DFT results

Within HISS, amorphous indium tungsten zinc oxide (In:W:Zn = 3:1:2 in atomic ratio) with interstitial hydrogen (remark: a learned potential made the glass; not checked against measurements) is found to have a standard deviation over sites of the energy as a hydroxyl beside two trapped electrons less that as a hydride (charge -1) of 0.44 eV.